Simulation summary

Crystal; Space group; Theory; Magnetic moment [μB/atom]
SrFe2O4; #8; r2SCAN+U; 0.0
NaMnAs; #129; HSE; 0.0
P4Br3Cl11; R3; r2SCAN+D4; 0.0
B2O3; #146; r²SCAN; 0.0